First-principles data

CH3CH2I* → CH3CHI* + H* on Rh(111) precovered with 3.0 PF3/nm², 1.01 nm² cell by harmonic transition-state theory on RPBE//rev-vdW-DF2 (remark: the barrier may be too high, as the path starts above the reactants' lowest state; any barrier to entering the layer is left out; only an estimate, as no saddle converged; may be too fast, as any rise to the separated fragments isn't counted; a reactant or product has no intact minimum; further bonds break past the saddle) → log10 of the reactive uptake coefficient at 300 °C, excluding site blocking by the layer -13.4